DFT results

When the (001) surface of ZrGeSb in P4/nmm (ending in Sb over Zr) is calculated with r2SCAN meta-GGA, the work function φ is 4.92 eV. When the (100) facet of L21 Pd2HfAl (top layer 2 Pd, then HfAl) is calculated with r2SCAN meta-GGA, the work function φ is 4.53 eV. Experimentally, Si (diamond, Fd-3m) has a work function of 4.8 eV (300 K). When the (211) surface of Si in Ia-3 (ending in Si over Si, Si and 2 Si) is calculated with r2SCAN meta-GGA, the work function φ is 4.79 eV. When the (0001) facet of hexagonal Sr5Bi3 intermetallic in P63/mcm, #193 (top layer 2 Sr, then Sr3Bi3) is calculated with r2SCAN+rVV10, the work function φ is 2.66 eV. When the (010) facet of orthorhombic dysprosium nickel boride (Dy2Ni3B6) in Cmmm, #65 (top layer a half-occupied layer of Dy, then 2 B) is calculated with r2SCAN meta-GGA, the work function φ is 2.69 eV. When the (111) surface of Mg3Mo2Al18 in Fd-3m (ending in 3 Al over 3 Al and 6 Al) is calculated with r2SCAN meta-GGA, the work function φ is 4.44 eV. We ran r2SCAN meta-GGA on the (101) facet of orthorhombic NaV3(PO4)3 in Ima2, #46 (top layer V, then O) and found that its work function φ is 3.18 eV. When the (001) facet of triclinic silver fluoride (Ag2F5) in P-1, #2 (top layer F, then F and F) is calculated with r2SCAN meta-GGA, the work function φ is 8.80 eV. We ran r2SCAN meta-GGA on the (0001) surface of LaGaN in R-3m (ending in N over La) and found that its work function φ is 1.65 eV. We ran r2SCAN meta-GGA on the (010) surface of Mn3Fe3Ga2 in Pmmm (ending in Mn2Fe2 over MnFeGa2) and found that its work function φ is 4.00 eV. When the (010) surface of Ca6Ga2O in P21/c (ending in Ca over Ca and Ga) is calculated with r2SCAN meta-GGA, the work function φ is 2.37 eV. When the (010) surface of Cu2CdSnTe2Se2 in Fmm2 (ending in CdSnSe2 over Cu2Te2) is calculated with r2SCAN+rVV10, the work function φ is 5.10 eV. We ran r2SCAN meta-GGA on the (110) facet of cubic iridium silicide (Ir3Si7) in Im-3m, #229 (top layer Si, then IrSi2) and found that its work function φ is 4.75 eV. We ran r2SCAN meta-GGA on the (0001) surface of Co3GaGe2 in P6/mmm (ending in 2 Ge over Co3Ga) and found that its work function φ is 4.91 eV. We ran r2SCAN+rVV10 on the (110) facet of InTe-II (top layer a half-occupied layer of InTe, then InTe) and found that its work function φ is 4.41 eV. When the (100) facet of cubic ScRuPdGa intermetallic in F-43m, #216 (top layer ScGa, then RuPd) is calculated with r2SCAN meta-GGA, the work function φ is 3.29 eV.